crystal & symmetry & system & functional & remark & result \\
\hline
AuAgCu$_{2}$ & Pmmm & neutral Cu antisite on the Ag site, 32-atom cell, from the pure elements & DFT (PBEsol) & - & formation energy E$_{f}$ 0.03 eV \\
ScTlGeBr6 & P312 & (11-20) surface, 14.0 Å film & r²SCAN+D3(BJ)-ATM+SOC & - & calculated lowest direct band-gap energy E$_{dir}$ 2.978 eV \\
2H-ScCuO$_{2}$ & - & Pt-on-Sc substitution, 1 in 8 & r2SCAN meta-GGA & - & total spin magnetic moment of the cell 1 μ_B; highest spin magnetic moment among all atomic sites 0.516 μ_B \\
(100)-oriented UCu$_{2}$Ge$_{2}$ surface & I4/mmm & 4.0 Å film & HSE06 hybrid DFT & doubtful: it includes the strain energy of another functional's geometry & surface energy per unit area 1.51 J m-2 \\
Na3AsSe3 & R3c & Si substituting for As, 1 in 4 & PBE0 & - & calculated widest DOS gap near the Fermi level E$_{F}$ 2.319 eV; calculated gap between the highest occupied and lowest unoccupied levels 2.319 eV; total spin magnetic moment of the cell 1 μ_B; highest spin magnetic moment among all atomic sites 0.201 μ_B \\
Ga$_{3}$AlNP$_{3}$ & Pmm2 & Si-on-Ga substitution (site 3 of 3), 1 in 12 & optB88-vdW & doubtful: it includes the strain energy of another functional's geometry & substitution energy E$_{sub}$ 0.92 eV \\
(110)-oriented V$_{2}$WRh surface & P4/mmm & 8.6 Å film & r2SCAN meta-GGA & - & work function Φ 4.70 eV \\
WIr3 & Pm-3m & neutral Ir vacancy, 32-atom cell & r2SCAN meta-GGA & - & mean radial displacement of the defect's first coordination shell (positive outward) -0.046 Å; max. displacement of host atoms 0.125 Å \\
LaNi3Cu2 & P6/mmm & neutral Cu vacancy, 36-atom cell & r2SCAN meta-GGA & - & mean radial displacement of the defect's first coordination shell (positive outward) -0.012 Å; max. displacement of host atoms 0.270 Å \\
Pt3PdNi4 & P4mm & (110) surface, 7.6 Å film & r2SCAN meta-GGA & - & net magnetization 0.63 μB/atom \\
Ca2ScAl2Se6 & C2 & - & r2SCAN meta-GGA & - & V/N 23.7 Å³ per atom \\
Sr2N2Cl & C2/c & (010) surface, 8.1 Å film & DFT-LDA & - & calculated lowest direct band-gap energy E$_{dir}$ 0.271 eV \\